LAK on r2SCAN geometries gives an In atom (with a share of the trapped electrons; neighbours O at 2.07, 2.12, 2.20, 2.39 and 2.51 Å; nearest metal In at 2.87 Å; 1.84 Å from the defect) at an O vacancy (charge 0; the missing O was bonded to 4 In; nearest metals In at 1.6 Å, In at 1.8 Å, In at 2.2 Å, In at 2.5 Å and In at 3.6 Å) in amorphous In2O3 (remark: such values missed their lab check, which had only other elements; a learned potential made the glass) a ¹¹⁵In NMR quadrupolar coupling parameter C_Q of -249 MHz and a ηQ of 0.44.